Simulation summary

Calculations on the (111) surface of Al3Zn (space group Pm-3m) (7.0 Å film) with PBE yield a surface energy γ of 0.70 J/m2.
With PET-MAD-S 1.6 (machine-learned potential), we obtain for the (10-10) facet of SnCu2Li (space group P6_3/mmc) (t_film = 7.3 Å) a surface energy γ of 1.51 J/m2.
Calculations on the (100) facet of lithium thiogallate (space group Pmn2_1) (t_film = 5.7 Å) with MACE-MPA-0+D3(BJ) (machine-learned potential) yield a surface energy γ of 0.59 J/m2.
With MACE-MPA-0 (machine-learned potential), we obtain for the (11-20) surface of kotulskite (PdTe) (space group P63/mmc) (8.4 Å film) a surface energy γ of 0.41 J/m2.
With LDA, we obtain for the (100) facet of Ni2BaP2 (space group I4/mmm) (t_film = 7.9 Å) (remark: doubtful: it includes the strain energy of another functional's geometry) a surface energy γ of 1.03 J/m2.
Calculations on the (11-20) facet of ZnCdS2 (space group R3m) (t_film = 4.0 Å) with PBE yield a surface energy γ of 0.26 J/m2.
Calculations on the (110) facet of tetra-auricupride (CuAu) (t_film = 8.0 Å) with PBEsol yield a surface energy γ of 1.42 J/m2.
Calculations on the (10-10) surface of Mg2SnZn3S3Se3 (space group P31m) (18.1 Å film) with PET-OMAD-S (machine-learned potential) yield a surface energy γ of 0.26 J/m2.
Calculations on the (110) facet of Sn2Cd2Ni3 (space group C2/m) (t_film = 7.7 Å) with PET-OMat-S (machine-learned potential) yield a surface energy γ of 1.00 J/m2.
Calculations on the (100) facet of CuCoCr (space group Imm2) (t_film = 5.0 Å) with optB88-vdW (remark: doubtful: it includes the strain energy of another functional's geometry) yield a surface energy γ of 2.77 J/m2.
Calculations on the (11-20) facet of CoRh (space group R-3m) (t_film = 3.9 Å) with PBEsol yield a surface energy γ of 2.66 J/m2.
With PBEsol, we obtain for the (110) facet of D03 GaMn3 (t_film = 6.0 Å) (remark: not the ground state; doubtful) a surface energy γ of 1.97 J/m2.
With LDA, we obtain for the (11-20) facet of NbLiS3 (space group R-3) (t_film = 12.3 Å) (remark: doubtful: it includes the strain energy of another functional's geometry) a surface energy γ of 0.53 J/m2.
With r2SCAN, we obtain for the (11-20) surface of NaSnP (space group P63mc) (3.8 Å film) (remark: doubtful: it includes the strain energy of another functional's geometry) a surface energy γ of 0.56 J/m2.
With LAK, we obtain for the (0001) facet of tellurium-I (t_film = 11.9 Å) (remark: doubtful: it includes the strain energy of another functional's geometry) a surface energy γ of 0.19 J/m2.
With PW91, we obtain for the (001) surface of MoCo2B4 (space group Immm) (18.5 Å film) (remark: doubtful: it includes the strain energy of another functional's geometry) a surface energy γ of 2.43 J/m2.
Calculations on the (100) facet of barium metatantalate (space group Pbam) (t_film = 9.1 Å) with PBE yield a surface energy γ of 0.78 J/m2.
With PET-MAD-S 1.6 (machine-learned potential), we obtain for the (010) facet of TiTa3 (space group Cmmm) (t_film = 9.3 Å) a surface energy γ of 2.40 J/m2.
Calculations on the (100) facet of ZnMgO2 (space group Ama2) (t_film = 14.8 Å) with MACE-MPA-0 (machine-learned potential) yield a surface energy γ of 1.30 J/m2.
Calculations on the (110) facet of Ca8SrBa (space group P4/m) (t_film = 12.4 Å) with PBEsol yield a surface energy γ of 0.57 J/m2.
With PBEsol, we obtain for the (0001) facet of Fe6LiGe4 (space group R-3m) (t_film = 6.4 Å) a surface energy γ of 1.76 J/m2.
Calculations on the (110) facet of c-boron arsenide (t_film = 11.8 Å) with PET-MAD-S 1.6 (machine-learned potential) yield a surface energy γ of 1.60 J/m2.
With PBEsol+D3, we obtain for the (100) facet of GaAlAg2As2I2 (space group C2) (t_film = 15.3 Å) (remark: doubtful: it includes the strain energy of another functional's geometry) a surface energy γ of 0.59 J/m2.
Calculations on the (0001) surface of hexagonal La2O3 (space group P-3m1) (12.1 Å film) with PBE+D3 yield a surface energy γ of 1.03 J/m2.